{"formula": "SrPt6Ga12", "sg": "R-3m", "xc": "DFT (r2SCAN)", "electronic density of states at the Fermi level N(EF) [per eV per atom]": 0.16}
{"formula": "LaPtGe₃", "sg": "P2/m", "xc": "DFT (r2SCAN)", "number of 5d electrons per lanthanum atom in filled states": 2.2, "occupied La 5d band center relative to the Fermi level [eV]": -2.69, "number of 4f electrons per lanthanum atom in filled states": 0.2, "occupied La 4f band center relative to the Fermi level [eV]": -1.98, "number of 5d electrons per platinum atom in filled states": 8.9, "occupied Pt 5d band center relative to the Fermi level [eV]": -4.07}
{"formula": "BaYBO₄", "sg": "P2₁/m", "xc": "DFT (r2SCAN)", "electric field gradient Vzz at B [×10²¹ V/m²]": -0.25, "B quadrupolar asymmetry parameter ηQ": 0.88, "abs(CQ) for B [MHz]": 0.242, "position of the highest-frequency peak in the boron NQR spectrum [MHz]": 0.135}
{"formula": "Co₃Ir", "sg": "Cmmm", "xc": "DFT (r2SCAN)", "formation energy [eV/atom]": 0.0}
{"formula": "Y₂Pt₁₂Si₇", "sg": "P-3", "xc": "DFT (r2SCAN)", "lightness (L*)": 75, "colour parameter a*": 3, "b* (CIELAB color)": 4, "C* value in CIELAB color space": 5}
{"formula": "L10 FeAu", "xc": "DFT (r2SCAN)", "interband imaginary permittivity ε″ at 0.5 eV": 39, "interband imaginary permittivity ε″ at 0.75 eV": 25, "interband imaginary permittivity ε″ at 1 eV": 20, "interband imaginary permittivity ε″ at 1.25 eV": 17, "interband imaginary permittivity ε″ at 1.5 eV": 16, "interband imaginary permittivity ε″ at 2 eV": 9.4}
{"formula": "ZnP", "sg": "Pbca", "xc": "DFT (r2SCAN)", "C44 [GPa]": 40.7, "C55 [GPa]": 66.0, "C66 [GPa]": 58.4}
{"formula": "Y₆CuAg₅", "sg": "Immm", "xc": "DFT (r2SCAN)", "unscreened free-carrier plasma energy ħω_p [eV]": 4.74, "minimum unscreened plasma energy over polarizations [eV]": 4.68, "lowest plasmon frequency [eV]": 11.51, "LSPR quality factor −ε′/ε″ (λ = 633 nm)": 0.58, "opaque-surface solar absorptance α_sol [%]": 38, "visible transmittance T_vis at a film thickness of 10 nm [%]": 52}